Calculated properties

- In2Si2O7 (P21/m), -0.75% uniaxial strain along [100]: DFT (r2SCAN) maximum distance from In to its first-shell neighbors 2.528 angstrom, average transverse strain 0.269 %